Simulation summary

Rh7Co2 in P-31m, No. 162, neutral vacancy on the cobalt sublattice, 27-atom cell, Rh-rich
functional: r²SCAN+rVV10
remark: not the ground state; doubtful: it includes the strain energy of another functional's geometry
ΔE_f: 2.18 eV

layered LiRhO2, neutral vacancy on the rhodium sublattice, 28-atom cell, from the pure elements
functional: DFT-LDA
remark: doubtful: it includes the strain energy of another functional's geometry
ΔE_f: 0.76 eV

Rb3PtH5 in P4/mbm, No. 127, neutral vacancy on the hydrogen sublattice (6-fold site), 36-atom cell, from the pure elements
functional: r²SCAN+D3(BJ)-ATM
remark: doubtful: it includes the strain energy of another functional's geometry
ΔE_f: 1.11 eV

Si6C5Ge in C222, No. 21, neutral carbon interstitial, 72-atom cell, from the pure elements
functional: DFT-LDA
remark: doubtful: it includes the strain energy of another functional's geometry
ΔE_f: 3.83 eV

ordered In0.2Al0.8P0.2As0.8 in Imm2, No. 44, neutral phosphorus on the indium site, 50-atom cell, from the pure elements
functional: optB88-vdW
remark: doubtful: it includes the strain energy of another functional's geometry
ΔE_f: 1.83 eV

La2ScZrAs4 in P2/m, No. 10, neutral vacancy on the scandium sublattice, 32-atom cell, from the pure elements
functional: PET-OMat-S (machine-learned potential)
ΔE_f: 4.29 eV

Sr2AuCu3Sn4 in P-4m2, No. 115, neutral vacancy on the strontium sublattice, 30-atom cell, from the pure elements
functional: PET-MAD-S 1.6 (machine-learned potential)
ΔE_f: 3.36 eV

ordered In1.5Al1.5N2P in P1, No. 1, neutral vacancy on the aluminum sublattice (site 2 of 3), 24-atom cell, from the pure elements
functional: MACE-MPA-0 (machine-learned potential)
ΔE_f: 3.24 eV

MgIr2 in P63/mmc, neutral Ir vacancy (12-fold site), 36-atom cell, Ir-rich
functional: vdW-DF
remark: doubtful: it includes the strain energy of another functional's geometry
ΔE_f: 0.50 eV

HfSn2GeO8 in Cm, neutral Hf interstitial, 36-atom cell, from the pure elements
functional: r2SCAN meta-GGA
ΔE_f: -4.36 eV

La2Ni3AuAs4 in P-4m2, No. 115, neutral vacancy on the arsenic sublattice (site 3 of 3), 40-atom cell, from the pure elements
functional: MACE-MPA-0 (machine-learned potential)
ΔE_f: 1.04 eV

PdAgTl2Cl6 in Fm-3m, No. 225, neutral thallium on the silver site, 40-atom cell, from the pure elements
functional: PET-OMat-S (machine-learned potential)
ΔE_f: -0.45 eV

Pt3Au in Pmmm, No. 47, neutral gold on the platinum site (next to 2 Au and 10 Pt), 32-atom cell, Pt-rich
functional: SevenNet-l3i5 (machine-learned potential)
ΔE_f: -0.14 eV

Ca8AuBi5 in I-4, neutral Bi-on-Ca antisite (site 2 of 2), 28-atom cell, from the pure elements
functional: HSE06 hybrid DFT
remark: doubtful: it includes the strain energy of another functional's geometry
ΔE_f: 2.23 eV

Sr2Zn2Sb2O in P63/mmc, No. 194, neutral strontium interstitial, 42-atom cell, from the pure elements
functional: r2SCAN meta-GGA
remark: doubtful
ΔE_f: 2.15 eV

ZrFeCo2 in C2/m, No. 12, neutral cobalt on the iron site (site 1 of 2), 36-atom cell, from the pure elements
functional: BEEF-vdW
remark: doubtful: it includes the strain energy of another functional's geometry
ΔE_f: 0.11 eV

La2Pt4Zn3Al in P-4m2, No. 115, neutral zinc on the lanthanum site, 30-atom cell, from the pure elements
functional: PET-OMat-S (machine-learned potential)
ΔE_f: 2.85 eV

BeCd4SSe4 in R3m, No. 160, neutral vacancy on the selenium sublattice (site 3 of 4), 40-atom cell, from the pure elements
functional: GGA-PBEsol
ΔE_f: 2.55 eV

CeCo3B2 in P6/mmm, No. 191, neutral vacancy on the cobalt sublattice, 36-atom cell, from the pure elements
functional: MACE-MPA-0 (machine-learned potential)
ΔE_f: 2.35 eV

Ba3Ti2S7 in I4/mmm, No. 139, neutral vacancy on the barium sublattice (9-fold site), 24-atom cell, from the pure elements
functional: GGA-PBEsol
remark: doubtful: the cell's symmetry or starting geometry may have kept it from a lower structure
ΔE_f: 6.64 eV

IrCo2Ni2Al5 in P4mm, No. 99, neutral iridium on the nickel site (next to 8 Al, 1 Co, 1 Ir and 4 Ni), 40-atom cell, from the pure elements
functional: r2SCAN meta-GGA
ΔE_f: -0.60 eV

Y6As5Bi in C2/m, neutral H interstitial, 36-atom cell, from the pure elements
functional: MS-B86bl
remark: doubtful: it includes the strain energy of another functional's geometry
ΔE_f: 1.14 eV

BaAg12 in C2/m, No. 12, neutral vacancy on the silver sublattice (site 1 of 3), 26-atom cell, Ba-rich
functional: rev-vdW-DF2
remark: doubtful: it includes the strain energy of another functional's geometry
ΔE_f: 0.75 eV

NaTaO3 in Cmcm, No. 63, neutral tantalum on the sodium site (4-fold site), 40-atom cell, from the pure elements
functional: SevenNet-0 (machine-learned potential)
ΔE_f: 3.85 eV